DFT results

DFT-r2SCAN predicts that V6MoCr3 (P21/m, No. 11) has a formation energy of 0.00 eV/atom. DFT-r2SCAN gives Cd2UWO8 (Cmmm, No. 65) a formation energy of -2.30 eV/atom. DFT-r2SCAN gives Y2TiPt4Si3 (P-4m2, No. 115) a formation energy of -1.17 eV/atom. DFT-r2SCAN gives HfPd6Au5 (Cmmm) a formation energy of -0.39 eV/atom. DFT-r2SCAN gives La3Pd4Ag2 (C2/m) a formation energy of -0.64 eV/atom. DFT-r2SCAN gives AgRuTaO6 (P312, No. 149) a formation energy of -1.58 eV/atom. DFT-r2SCAN predicts that Sr2Ir3AuGe4 (P-4m2, No. 115) has a formation energy of -0.56 eV/atom. r²SCAN+U predicts that CeMoF6 (P312, No. 149) has a formation energy of -3.56 eV/atom. DFT-r2SCAN gives Ca6Sn2ON (Fm-3m) a formation energy of -1.40 eV/atom. r²SCAN+rVV10 predicts that Tl3GaBr6 (Cmc21) has a formation energy of -0.93 eV/atom. r²SCAN+rVV10 gives KSmSeS (R3m, No. 160) a formation energy of -2.11 eV/atom. DFT-r2SCAN predicts that TiIrZn (Cmcm) has a formation energy of -0.69 eV/atom. DFT-r2SCAN predicts that Sc6Ni5Ge (Immm, No. 71) has a formation energy of -0.51 eV/atom. DFT-r2SCAN predicts that CaMg2Pt (Cmcm) has a formation energy of -0.68 eV/atom. r²SCAN+U+rVV10 predicts that MnSnOCl2 (Cmcm) has a formation energy of -1.47 eV/atom. r²SCAN+rVV10 predicts that Rb3Sc2CrTe6 (C2/m, No. 12) has a formation energy of -1.23 eV/atom. r²SCAN+U predicts that CuZnMo2O8 (P1) has a formation energy of -1.71 eV/atom. r²SCAN+rVV10 gives C13H13BrF3NO5 (P-1, No. 2) a formation energy of -0.53 eV/atom. DFT-r2SCAN gives Sc4CS2 (Cmmm, No. 65) a formation energy of -1.49 eV/atom. r²SCAN+rVV10 predicts that K3CeY2S6 (C2/m) has a formation energy of -2.18 eV/atom. DFT-r2SCAN gives SrPdCuSb2 (I-4m2, No. 119) a formation energy of -0.64 eV/atom. r²SCAN+U gives NiV(BO3)2 (P-1, No. 2) a formation energy of -2.32 eV/atom. r²SCAN+U+rVV10 gives Mg2MnI6 (P-31m, No. 162) a formation energy of -1.10 eV/atom. DFT-r2SCAN predicts that La2Ge9 (Pmmn, No. 59) has a formation energy of -0.34 eV/atom. DFT-r2SCAN predicts that YWO4Br (C2/m, No. 12) has a formation energy of -2.74 eV/atom. DFT-r2SCAN gives La2CuZn4Ge3 (P-4m2, No. 115) a formation energy of -0.52 eV/atom. r²SCAN+U predicts that CuMg2Nb2O8 (C2/c, No. 15) has a formation energy of -2.69 eV/atom. DFT-r2SCAN predicts that Cr5GeB2 (I4/mcm) has a formation energy of -0.18 eV/atom. DFT-r2SCAN gives La3GaSn2 (Pnma, No. 62) a formation energy of -0.83 eV/atom. DFT-r2SCAN gives YScPd2 (P4/mmm, No. 123) a formation energy of -0.87 eV/atom. r²SCAN+rVV10 predicts that BaGa4Se7 (Pmn21) has a formation energy of -1.03 eV/atom. DFT-r2SCAN predicts that V2CrB2 (P4/mbm) has a formation energy of -0.71 eV/atom.